| formula | space group | theory | computed Eg (direct) [eV] |
|---|---|---|---|
| K₂InGaSn₄ | P2₁, no. 4 | HSE06 | 0.98 |